Computed values

Within ωB97M-V//PBE0-D3(BJ), the gas-phase reaction ZnI2 → ZnI + I is found to have a bond dissociation enthalpy at 298 K of 298.9 kJ/mol, a Gibbs energy of reaction at 298 K and 1 bar of 258 kJ/mol, a Gibbs energy of reaction at 500 K and 1 bar of 229 kJ/mol and a Gibbs energy of reaction at 700 K and 1 bar of 200 kJ/mol.
A surface Al atom (bonded to 6 Ni and 4 Al, and to Co of the adsorbate; level with the adsorbate-free surface's top heavy atom) beside intact adsorbed CoCp(CO)2 on bare NiAl(110) surface (coverage 1.08 per nm²) was studied in RPBE ΔSCF on r²SCAN+rVV10 geometries (remark: its lab check passed, but had no case like this), where its core-level Al 2p3/2 binding-energy shift (relative to the substrate's own line) equals -0.03 eV.
Within rev-vdW-DF2, the band of the O-H stretch of OH bonded to three Ru (one mode per cell) at the reacting site after the step H2O → OH* + H* (H2O dissociates at a bond to H) on bare Ru(0001) surface (1.0 nm² cell) (remark: the product may have lower forms) is found to have a mean length of the stretching bonds of 0.975 Å.
Interstitial Rh in α-aluminum(III) oxide (net spin 0 μB at charge -1 and 1 μB at charge -2) was studied in HISS (remark: the same atoms are lower as another defect; such values missed their lab check), where its relaxation energy (charge -1, from the geometry of charge -2) equals 1.88 eV, its Huang Rhys factor (charge -1, from the geometry of charge -2) equals 50, its effective phonon energy (charge -1, along the -1/-2 configuration coordinate) equals 32 meV, its effective phonon energy (charge -2, along the -1/-2 configuration coordinate) equals 27 meV and its emission width at 0 K (hole capture at charge -2) equals 0.66 eV.
Ta(HBr)(NH)* → Ta(NH)* + HBr* on the N-terminated ε-TaN(101̄1) surface was studied in harmonic transition-state theory on rev-vdW-DF2 (remark: this method missed its lab check on barriers), where its log10 of the forward rate constant in s⁻¹ (200 °C) equals 10.9, its log10 of the forward rate constant in s⁻¹ (300 °C) equals 11.2, its log10 of the forward rate constant in s⁻¹ (400 °C) equals 11.4 and its log10 of the backward rate constant in s⁻¹ (300 °C, per site at unit coverages) equals 9.4.
Fe on Zn's site in ZnTe (space group F-43m) was studied in r²SCAN+rVV10, where its distance from the Fe atom to its nearest neighbour, Te (charge +1) equals 2.61 Å, its displacement of the Fe atom from the lattice site (charge +1) equals 0.04 Å, its distance from the Fe atom to its nearest neighbour, Te (charge 0) equals 2.64 Å, its displacement of the Fe atom from the lattice site (charge 0) equals 0.05 Å, its distance from the Fe atom to its nearest neighbour, Te (charge -1) equals 2.60 Å and its displacement of the Fe atom from the lattice site (charge -1) equals 0.03 Å.
gaseous SiHFI (name: fluoroiodosilyl radical) was studied in ωB97X-D3(BJ), where its harmonic wavenumber (mode 1 of 6 in ascending order) equals 184 cm-1, its harmonic wavenumber (mode 2 of 6 in ascending order) equals 393 cm-1, its harmonic wavenumber (mode 3 of 6 in ascending order) equals 649 cm-1, its harmonic wavenumber (mode 4 of 6 in ascending order) equals 769 cm-1, its harmonic wavenumber (mode 5 of 6 in ascending order) equals 881 cm-1 and its harmonic wavenumber (mode 6 of 6 in ascending order) equals 2194 cm-1.
Within TASK, CaPt5 (space group P6/mmm) (remark: not checked against measurements) is found to have a Fermi surface area summed over both spins of 25.7 Å⁻², a mean Fermi velocity of 6.54 ×10⁵ m/s and a density of states at the Fermi level of 0.480 states/(eV atom).
the aqueous-phase H₂O₂ oxidation of the Si(SiH₃)₂(OH)-SiH₃ cluster model of Si at its Si-Si bond (1 further explicit water, etchant at 1 mol/L, multistep oxidation) was studied in ωB97M-V/SMD//B3LYP-D4 (remark: this method missed its lab check), where its gas-phase electronic part of the Gibbs energy barrier at 25 °C equals 74.5 kJ/mol, its continuum solvation part of the Gibbs energy barrier at 25 °C equals -6.4 kJ/mol, its zero-point part of the Gibbs energy barrier at 25 °C equals 0.8 kJ/mol, its thermal enthalpy part of the Gibbs energy barrier at 25 °C equals -4.4 kJ/mol and its entropic (-TΔS) part of the Gibbs energy barrier at 25 °C equals 58.6 kJ/mol.
HfCl4 adsorbed on wurtzite CoO(0001) with 5.7 bridging OH per nm² (a model of cobalt's native oxide) (1.40 nm² cell) was studied in transition-state theory on optB88-vdW//r²SCAN+rVV10 (remark: not checked against measurements; includes a rearrangement of the surface; this method nearly closes the oxide's gap), where its Arrhenius activation energy of molecular desorption (250 °C) equals 2.78 eV, its log10 of the rate constant of molecular desorption in s⁻¹ (150 °C) equals -16.0, its log10 of the rate constant of molecular desorption in s⁻¹ (250 °C) equals -9.7, its log10 of the rate constant of molecular desorption in s⁻¹ (350 °C) equals -5.4 and its log10 of the rate constant of molecular desorption in s⁻¹ (450 °C) equals -2.3.
the reaction CH3CHC* → CH2CHC* + H* on Ni/Si-terminated NiSi(111) was studied in rev-vdW-DF2 (remark: not checked against measurements), where its reaction energy (each species adsorbed separately) equals -0.06 eV.
an isolated neutral N–Zr atom pair (lowest electronic state found, head-on collision, by centre-of-mass energy) was studied in scalar-relativistic CCSD(T) (remark: not checked against measurements), where its distance of closest approach (at 1 eV) equals 1.301 Å, its distance of closest approach (at 3 eV) equals 1.262 Å, its distance of closest approach (at 10 eV) equals 1.168 Å, its distance of closest approach (at 30 eV) equals 1.024 Å, its distance of closest approach (at 300 eV) equals 0.627 Å and its distance of closest approach (at 1000 eV) equals 0.4159 Å.
the gas-phase dissociation SiMe(OEt)⁻ → Si(OEt)⁻ + CH3 was studied in ωB97M-V//ωB97X-D3(BJ) (remark: not checked against measurements; more diffuse functions might bind the anion more; the ion is at best metastable), where its dissociation energy at 0 K equals 2.86 eV.
Within ωB97X-D3(BJ), gaseous BOF2⁻ (singlet, anion of: difluorooxoboron) is found to have a Hirshfeld charge on the B atom of 0.18 e, a Hirshfeld charge on the O atom of -0.62 e and a Hirshfeld charge on each F atom of -0.28 e.
e + VOF → O + VF+ + 2e (dissociative ionization, gas phase) was studied in PBE0-D3(BJ)//ωB97X-D3(BJ) (remark: not checked against measurements), where its thermochemical threshold energy at 0 K equals 13.63 eV.
Within B3LYP-D4/C-PCM with no outer waters, [VCl₂(H₂O)₄] in aqueous solution (octahedral, quartet) is found to have a O-H bond length of the most positive H of 0.971 Å, a zero-point energy of 261.3 kJ/mol and a coordination number of V of 6.
Within HSE06-D3(BJ)//r²SCAN+rVV10, the reaction CH3* + H* → CH2* + H2(g) (elimination from an adsorbed fragment; the group's H leaves with the other site's H, and its C atom bonds to that site) at an atom of a step's edge and a top atom bonded to it (C-CH3 and Si-H) on otherwise H-terminated 4H-SiC(0001) with bilayer steps (2.62 nm² cell) (remark: not checked against measurements) is found to have an activation barrier of 3.55 eV and a reverse barrier (from the adsorbed products) of 1.17 eV.
Within r²SCAN+rVV10 + harmonic transition-state theory on rescaled rev-vdW-DF2 geometries and vibrations, penetration of atomic oxygen into the silicon-terminated (111) surface of C54-phase TiSi₂ (axes a < b < c, the most weakly bound atom of an adsorbed layer of 10.3 O atoms/nm² (7 per cell), with the others left on the surface, from its most stable site on the surface to that up to 2.15 Å deep) (remark: not checked against measurements; the clean surface is partly reconstructed; metastable, as a structure with one of the layer's atoms under the surface lies lower) is found to have a log10 of the rate constant in s⁻¹ (200 °C) of -19.1, a log10 of the rate constant in s⁻¹ (300 °C) of -13.6 and a log10 of the rate constant in s⁻¹ (400 °C) of -9.7.
an isolated neutral He–Y atom pair (lowest electronic state found) was studied in scalar-relativistic r²SCAN, where its energy of the next electron configuration found above the lowest (0.3 Å apart) equals 0.10 eV, its energy of the next electron configuration found above the lowest (0.35 Å apart) equals 0.71 eV, its energy of the next electron configuration found above the lowest (0.4 Å apart) equals 0.89 eV, its energy of the next electron configuration found above the lowest (0.45 Å apart) equals 0.92 eV, its energy of the next electron configuration found above the lowest (0.5 Å apart) equals 0.84 eV and its energy of the next electron configuration found above the lowest (0.6 Å apart) equals 0.63 eV.
Within rev-vdW-DF2, adsorbed SiH₂SiH₂ on Co/Si-terminated CoSi(100) is found to have a shortest bond from adsorbate Si to surface Co of 2.25 Å, a shortest bond from adsorbate Si to surface Si of 2.34 Å, a shortest bond from adsorbate H to surface Co of 1.53 Å, a longest Si-H bond length within the adsorbate of 1.84 Å and a Si-Si bond length within the adsorbate of 2.35 Å.
Within HISS, Ir incorporated on the Hf sublattice in monoclinic hafnium(IV) oxide (space group P2₁/c) (net spin 1 μB at charge -2 and 0 μB at charge -3) (remark: one charge is never the lowest (negative U); the host also self-traps holes; such values missed their lab check) is found to have a vertical emission energy if radiative (hole capture at charge -3) of 3.94 eV and a vertical photoionization energy (hole release from charge -2) of 6.14 eV.
the reaction Rh(MeCp)(chd)* + O* → Rh(chd)* + cyclo[C(CH3)(O)CHCHCHCH]* on Rh(111) (chd: 1,3-cyclohexadiene) was studied in optB88-vdW//rev-vdW-DF2 (remark: the same calculation in rev-vdW-DF2 missed its lab check; the path may rise further; only an estimate, as no saddle converged), where its activation barrier from the separately adsorbed reactants equals 0.23 eV.
Within B2GP-PLYP-D3(BJ)//ωB97X-D3(BJ), the gas-phase dissociation AlMe2Br → AlMe2 + Br (remark: not checked against measurements) is found to have a bond dissociation energy at 0 K of 4.54 eV.
*Mo(NH₂)Cl₄ → *Mo(HCl)(NH)Cl₃ on β-Mo₂N(001) (Mo/N termination) was studied in RPBE//rev-vdW-DF2, where its activation barrier from the adsorbed reactant equals 1.66 eV.